Calculated properties

At the HSE06 hybrid DFT level, tetragonal Tl2MgSnTe4 (I-42m, No. 121) shows a theoretical least direct gap of 0.99 eV. According to r2SCAN meta-GGA, rhombohedral Na2V2B2O9 (R-3, No. 148) has a magnetic moment of 0.0 μB/atom. At the r2SCAN meta-GGA level, trigonal Cs2PtP6 (P-31m, No. 162) shows a magnetic moment of 0.0 μB/atom. At the DFT (PBE) level, tetragonal Lu2Pd4ZnSn (I4_1/amd, No. 141) shows a density of 10.89 g/cm³, an energy above competing phases of 16 meV/atom, a cohesive energy of 4.23 eV/atom and a states at Fermi level of 0.48 per eV per atom. At the r2SCAN meta-GGA level, LuYB4 (P6/mmm) shows a density of 7.32 g/cm³, an energy above competing phases of 2 meV/atom, a cohesive energy of 6.23 eV/atom and a states at Fermi level of 0.27 per eV per atom. According to HSE06 hybrid DFT, rhombohedral NiMnS2 (R-3m, No. 166) has a theoretical least direct gap of 2.30 eV. According to PBEsol+DMFT at 600 K, paramagnetic, triclinic Li9Fe5O14 (P-1, No. 2) (double counting: following, kelvin: 600) has a gap of the paramagnet by DMFT of 0.3 eV, a paramagnet's largest lasting local moment along one axis by DMFT of 4.5 μB and a largest instantaneous local moment along one axis by DMFT of 4.56 μB. According to DFT (PBEsol), rhombohedral CrBe4Al (R3m, No. 160) has a density of 3.41 g/cm³ and a states at Fermi level of 0.38 per eV per atom. At the r2SCAN+rVV10 level, cubic Ca7MgN (F-43m, No. 216) shows a volume of 33 Å³/atom. At the HSE06 hybrid DFT level, tetragonal Li2MgGeS4 (I-4, No. 82) shows a theoretical band gap of 4.1 eV. According to r2SCAN meta-GGA, rhombohedral Mn2Ir4ZnGa (R-3m, No. 166) has a volume of 14 Å³/atom. At the r2SCAN+rVV10 level, NiMn2P3O9F3 (P-3m1) shows a volume of 12 Å³/atom. At the r2SCAN meta-GGA level, NaRe2ON3 (Pm) shows a bulk modulus of 134 GPa. At the r2SCAN meta-GGA level, MoSi2-type FeAl2 (I4/mmm, No. 139) shows a density of 4.81 g/cm³, an energy above competing phases of -21 meV/atom, a cohesive energy of 4.21 eV/atom and a states at Fermi level of 0.01 per eV per atom. According to r2SCAN meta-GGA, rhombohedral Li2Rh4ZnGa (R-3m, No. 166) has a density of 9.08 g/cm³, a cohesive energy of 4.03 eV/atom and a states at Fermi level of 0.83 per eV per atom. At the r2SCAN+U level, tetragonal RbCr2OF5 (I4_1md, No. 109) shows a formation energy of -2.9 eV/atom. According to r2SCAN meta-GGA, orthorhombic LiThFeH5 (C222_1, No. 20) has a formation energy of -0.4 eV/atom. According to r2SCAN+U, triclinic Mn3O2(PO4)2 (P-1, No. 2) has a volume of 11 Å³/atom. At the r2SCAN meta-GGA level, cubic CaScFeGa6 (F-43m, No. 216) shows a volume of 18 Å³/atom. At the r2SCAN+rVV10 level, tetragonal TiFe2C (P4/nmm, No. 129) shows a magnetic moment of 1.3 μB/atom. When PbSe (Fm-3m) is measured, the density is 8.3 g/cm³ and the cohesive energy is 523 kJ/mol (heats of formation). At the DFT (PBE) level, orthorhombic PbSe (Cmcm, No. 63) shows a density of 7.87 g/cm³, an energy above competing phases of 49 meV/atom and a cohesive energy of 3.30 eV/atom. At the r2SCAN+rVV10 level, monoclinic RhTeBr (C2/m, No. 12) shows a volume of 25 Å³/atom. At the r2SCAN+rVV10 level, trigonal Mg2BeAs2 (P3m1, No. 156) shows a formation energy of -0.5 eV/atom. At the DFT (PBE) level, orthorhombic CeIrPtB2 (Fdd2, No. 43) shows a formation energy of -0.6 eV/atom.